At the BEEF-vdW level, Co₂Ni (0 0 1) (I4₁/amd) (5.2 Å thick) shows a workfunction of 4.84 eV. According to HSE06 hybrid DFT, GaAl₂P₂Sb (1 0 0) (I4̄m2) (4.0 Å thick) has a calculated band gap E_g of 2.00 eV. According to r2SCAN meta-GGA, a germanium-for-molybdenum substitution in cubic perovskite BaMoO₃ (Pm3̄m) (25% Ge doping) has a D(E) averaged from about 0.4 eV below to about 0.4 eV above E_F of 0.327 states/eV per atom. According to DFT (PBEsol), ErGa (1 0 0) (Cmcm) (4.3 Å thick) (remark: doubtful) has a D(E) averaged from about 0.2 eV below to about 0.2 eV above E_F of 4.162 states/eV per atom and a spin polarization P close to the Fermi level of -84.92 %. At the r2SCAN meta-GGA level, MnFe₂Ni (1 0 0) (I4/mmm) (3.5 Å thick) shows a workfunction of 4.07 eV. At the r2SCAN meta-GGA level, L12 AuCu₃ (Pm3̄m) shows a D(E) averaged from about 0.4 eV below to about 0.4 eV above E_F of 0.282 states/eV per atom. According to rVV10, a bismuth-for-selenium substitution (site 2 of 3) in Ga₈Te₄Se₃S (P1) (1 out of 6) has a substitution energy of 1.60 eV. At the BEEF-vdW level, BaIrRhCu (112̄0) (R3m) (8.7 Å thick) (remark: doubtful: it includes the strain energy of another functional's geometry) shows a surface energy of 1.22 J/m2. According to r²SCAN+D3(BJ), the neutral tellurium self-interstitial in ordered PtSe₁.₈Te₀.₂ (P3m1) (pure-element reservoirs, 45-atom supercell) has a defect formation enthalpy ΔH_f of 1.94 eV. At the DFT (PBEsol) level, PrCoGe (P4/nmm) shows a D(E) averaged from about 0.4 eV below to about 0.4 eV above E_F of 2.581 states/eV per atom, a spin polarization P close to the Fermi level of 72.89 % and a maximum atom-resolved spin moment of 1.957 μ_B. At the MACE-MPA-0 (machine-learned potential) level, Sr substituting for Y in YScAl2N4 (R3m) (1 in 4) shows a substitution energy of 3.03 eV. According to HSE06 hybrid DFT, CuAg₃Sb₄ (Cm) has a calculated band gap E_g of 0.00 eV. At the BEEF-vdW level, NiPdSn₈ (C222) shows a D(E) averaged from about 0.4 eV below to about 0.4 eV above E_F of 0.444 states/eV per atom and an energy of mixing ΔE_mix (reference states: PdSn₄ and NiSn₄, both in space group Ccce) of -1.060 meV atom⁻¹. According to r2SCAN meta-GGA, a hydrogen-for-oxygen substitution (2-fold site) in Rb₃NaW₂O₈ (P3̄m1) (1 out of 16) has a unit-cell parameter a of 6.183 Å, a c lattice constant of 7.854 Å, an average distance from the dopant atom to the nearest neighboring atom of 1.795 Å and a volume change per atom of 0.780 %. At the r2SCAN meta-GGA level, TiNbAl₆ (C2/m) shows an E_f of -0.46 eV per atom. At the vdW-DF level, Hf₆Sb₂As (101̄0) (P6̄2m) (19.4 Å thick) shows a workfunction of 3.59 eV.